Calculated properties

Formula & Space group & Case & Method & Remark & Result \\
\hline
dissociation of adsorbed IrCl(CO) into adsorbed Ir(CO) and an adsorbed Cl atom on Si-terminated IrSi(011) (axes b < a < c) & - & - & r²SCAN+rVV10//rev-vdW-DF2 & this method puts whole depositions too far uphill & reaction energy relative to isolated adsorbed species, without coadsorbate interactions -0.38 eV \\
the gas-phase reaction ZrCl3(NC4H8) → ZrCl3 + NC4H8 & - & NC4H8: pyrrolidino & a collision-limit estimate on r²SCAN-D4//PBE0-D3(BJ) & not checked against measurements & log₁₀ of the upper-bound high-pressure-limit rate coefficient in s⁻¹ at 200 °C -20.0; log₁₀ of the upper-bound high-pressure-limit rate coefficient in s⁻¹ at 300 °C -13.2; log₁₀ of the upper-bound high-pressure-limit rate coefficient in s⁻¹ at 400 °C -8.4 \\
tantalum (Ta) & Im-3m, No. 229 & V_Ta-mediated Au_Ta diffusion, path: the lowest for long-range travel & DFT (PBEsol) & - & migration barrier 1.29 eV \\
amorphous indium gallium zinc oxide with an atomic ratio of In:Ga:Zn = 3:1:1 & - & O atom (bonded to 4 In at 2.13 to 2.39 Å), no defects, quench #4 & LAK on r²SCAN geometries & such values missed their lab check; a learned potential made the glass & ¹⁷O quadrupolar coupling constant C_Q 1.08 MHz \\
amorphous SiO2 with a methylated surface, used as a model of SiOCH, having 2.8 Si-CH3 and 1.4 OH per square nanometer & - & reaction OH* + Hacac → acac* + H2O (Hacac = acetylacetone (enol)), 1.45 nm² supercell & optB88-vdW//r²SCAN+rVV10 & not checked against measurements; one patch of a glass that a learned potential made; the slab may have a lower form & ΔE_r for forming the adsorbed products from the non-interacting reactants 0.06 eV; reaction energy to the fully separated products, referenced to the separated reactants 0.10 eV; ΔE_des (gaseous product) 0.04 eV \\
hydroxylated wurtzite ZnO(0001), with 5.6 bridging OH per nm², after replacing 5.5 OH per nm² by Br & - & reaction OH(surface) + 1/2 Br2(g) → Br(surface) + 1/2 O2(g) + 1/2 H2(g), 1.08 nm² cell & RPBE//r²SCAN+rVV10 & not checked against measurements; the polar slab has an unscreened field & ΔE_r averaged over coverage from 0 to this value 0.85 eV \\
gallium zinc oxide (amorphous, 5 Ga per 1 Zn) & - & O atom (neighbours Ga at 1.88 Å (which has 4 O), Ga at 1.92 Å (5 O), Zn at 1.93 Å (5 O); 2.4 Å from the defect) at interstitial H (charge -1; as H on metal; nearest metals Ga at 1.7 Å, Ga at 2.0 Å, Ga at 2.5 Å, Zn at 2.9 Å and Ga at 3.1 Å) & LAK ΔSCF on r²SCAN geometries & not checked against measurements; a learned potential made the glass; usually not the lowest form at this charge; without the cell's charged background, about 0.2 eV higher per unit of positive charge & O 1s BE shift vs. mean O BE of the defect-free film -0.98 eV \\
gas-phase reaction Mo(NEtMe)5 → MoH(NEtMe)4 + MeN=CHMe & - & - & ωB97M-V//PBE0-D3(BJ) & not checked against measurements & enthalpy of activation at 298 K (one step) 115.8 kJ/mol; Gibbs activation energy of the one-step reaction at 298 K and 1 bar 122 kJ/mol; Gibbs activation energy of the one-step reaction at 500 K and 1 bar 124 kJ/mol; Gibbs activation energy of the one-step reaction at 700 K and 1 bar 126 kJ/mol \\
baddeleyite-type hafnia & - & silicon-on-hafnium substitution neighboring the nitrogen interstitial, charge +3, C1 symmetry, local vibrational mode: the highest of 4 & r2SCAN meta-GGA & its lab check passed, but had no case like this & harmonic ¹⁴N → ¹⁵N isotope shift for the defect N atom -27.6 cm⁻¹; ²⁸Si→³⁰Si isotope shift of the harmonic frequency for the defect's Si atom -1.2 cm⁻¹ \\
gaseous CdO & - & name: cadmium monoxide & ωB97M-V//ωB97X-D3(BJ) & not checked against measurements; spin-contaminated; the neutral has a lower form & vertical ionisation energy (VIE) 8.44 eV; IE_ad 8.41 eV; adiabatic electron affinity (AEA) 2.05 eV \\
Cu2O(100) with 5.6 bridging OH/nm² (model of native copper oxide) & - & reaction C3H9OSi* + H* → C3H10OSi at a full inhibitor layer of (dimethylamino)trimethylsilane (bound by SiMe3(NMe2) + H* → SiC3H9* + C2H7N; 2.8 per nm²), 1.43 nm² supercell & transition-state theory on r²SCAN+rVV10 & this method missed its lab check on layers' densities and losses; a lower path may exist; an unconfirmed saddle; with estimated vibrations & forward Arrhenius activation energy at 250 °C 1.94 eV; decadic logarithm of the prefactor k_0 (in s⁻¹) for the forward step at 250 °C 13.5; base-10 logarithm of the forward rate constant in s⁻¹ at 250 °C -5.2; log10 of the rate constant of the reverse reaction in s⁻¹ at 250 °C 12.0 \\
the reaction Al(acac)(CH3)* → Al(CH3)* + acac* on Cu(111) & - & acac: acetylacetonate & harmonic transition-state theory on optB88-vdW//rev-vdW-DF2 & the same calculation in rev-vdW-DF2 missed its lab check on barriers & log10 of the forward rate coefficient in s⁻¹ at 200 °C -8.1; log10 of the forward rate coefficient in s⁻¹ at 300 °C -4.3; log10 of the forward rate coefficient in s⁻¹ at 400 °C -1.6; lg(k_rev/s⁻¹) at 300 °C, site-normalised, unit coverages 12.3 \\
amorphous indium gallium zinc oxide with an atomic ratio of In:Ga:Zn = 2:1:3 & - & In atom (neighbours O at 2.14, 2.19, 2.21 and 2.27 Å; H at 1.84 Å; nearest metal Ga at 3.13 Å; 1.84 Å from the defect) at an O vacancy holding one H (charge +1; as H on metal; the missing O was bonded to 2 In, 1 Ga and 1 Zn; nearest metals In at 2.1 Å, In at 2.3 Å, Ga at 2.3 Å, Zn at 3.0 Å and Zn at 3.4 Å) & LAK on r²SCAN geometries & such values missed their lab check, which had only other elements; a learned potential made the glass & indium-115 quadrupolar coupling C_Q 255 MHz; η_Q 0.44 \\
4H-silicon carbide & P63mc, No. 186 & silicon vacancy neighboring the fluorine interstitial, 4H polytype, charge 0, spin 3/2, on the hexagonal site of Si, about Cs symmetry, nucleus: C with 4 Si at 1.87 to 1.89 Å, 2.86 Å from the atom with the most spin, mean of 2 alike & HSE06 hybrid DFT & a state with opposed spins is lower; not HSE06's ground state & isotropic ¹³C hyperfine coupling constant 7.79 MHz; axial component b of the carbon-13 hyperfine tensor (A∥ = a + 2b) 1.49 MHz; spin density integrated over the atom's Voronoi cell 0.041 electrons; PAW-sphere s spin population of the atom 0.004 electrons; p contribution to the site's PAW-sphere spin magnetisation 0.021 electrons \\
the gas-phase dissociation MoEt⁻ → Mo⁻ + C2H5 & - & - & ωB97M-V//ωB97X-D3(BJ) & not checked against measurements & D(0 K) 1.79 eV \\
glassy InGaZnO4 & - & O atom (bonded to 1 Ga and 2 Zn at 1.84 to 1.97 Å), no defects, quench #3 & r²SCAN with semicore states & such values missed their lab check; a learned potential made the glass & ¹⁷O quadrupolar coupling constant C_Q 5.16 MHz \\
CH3CH(CH3)CH3 adsorbed on Ru/Si-terminated CsCl-type RuSi(110) & - & - & RPBE//rev-vdW-DF2 & the same calculation in rev-vdW-DF2 missed its lab check & binding energy to the surface (negative if bound) 0.24 eV; formation energy w.r.t. CH4(g) + H2(g) 2.61 eV \\
Mo(OH)Cl2* dissociation to Mo(OH)Cl* and Cl* on the Mo/N termination of β-Mo2N(001) & - & - & harmonic transition-state theory on r²SCAN+rVV10//rev-vdW-DF2 & the same calculation in rev-vdW-DF2 missed its lab check on barriers & log10 of the forward rate coefficient in s⁻¹ at 200 °C 12.2; log10 of the forward rate coefficient in s⁻¹ at 300 °C 12.3; log10 of the forward rate coefficient in s⁻¹ at 400 °C 12.3; lg(k_rev/s⁻¹) at 300 °C, site-normalised, unit coverages 10.7 \\
gaseous InMe(OSiH3) & - & name: methyl(siloxo)indium & ωB97X-D3(BJ) & - & In–C interatomic distance 2.194 Å; In–O interatomic distance 2.011 Å; C–In–O angle 110 degrees \\
P42/nmc HfO2 containing 12.5 cation% La, 6.25 cation% Ce and compensating vacancies on 3.12% of O sites & - & 0 GPa, Hf26La4Ce2O62 quasirandom supercell, single configuration & HSE06 hybrid DFT & not checked against measurements; the tetragonal cell is distorted, and is tetragonal only on average & calculated VBM–CBM gap (counting any defect levels) 3.45 eV \\
reaction dmbd* + O* → CH3C(CH)C(CH2)CH3* + OH* on Ru(10-11) & - & dmbd: 2,3-dimethylbutadiene & harmonic transition-state theory on RPBE//rev-vdW-DF2 & - & log10 of the forward rate constant in s⁻¹ at 200 °C, per site at unit coverages 1.3; log10 of the forward rate constant in s⁻¹ at 300 °C, per site at unit coverages 3.4; log10 of the forward rate constant in s⁻¹ at 400 °C, per site at unit coverages 5.0; lg(k_rev/s⁻¹) at 300 °C, site-normalised, unit coverages 5.6 \\
free pair of neutral helium and thallium atoms & - & energies in the center-of-mass system, collision at zero impact parameter, lowest state found & scalar-relativistic PBE0 & not checked against measurements; lacks spin-orbit coupling, which matters here & closest-approach distance at 1 eV 1.898 Å; closest-approach distance at 3 eV 1.584 Å; closest-approach distance at 10 eV 1.253 Å; closest-approach distance at 30 eV 0.976 Å; closest-approach distance at 100 eV 0.700 Å \\
dititanium nitride (Ti2N) & P42/mnm, No. 136 & germanium diffusing by the vacancy mechanism, substitutional on the Ti site, paired with a Ti vacancy, chemical potentials limited by the elemental phases or spontaneous vacancy formation, competing compounds neglected & optB86b-vdW on r²SCAN geometries & the same calculation in r2SCAN missed its lab check; diffusion in real samples may be far faster & activation energy of diffusion with equilibrium vacancies, Ti-rich 5.35 eV; activation energy of diffusion with equilibrium vacancies, N-rich 3.17 eV \\
Cl on the Al site at the coincidence interface between IrAl(110) and Ta-terminated TaN(0001) in the WC structure & - & one solute atom per 1.14 nm², matched at 9:16 surface cells, rotated by 5.9°, TaN strained by -0.4% and -4.2% & r2SCAN meta-GGA & not checked against measurements; an idealized interface, with no sites tried inside the TaN & E_seg at the most stable segregation site, relative to a substitutional site in bulk IrAl (negative if bound) -2.37 eV \\